SrAgGe3 in #42 / optB88-vdW / density of states within about 0.4 eV of the Fermi energy 0.332 states/eV per atom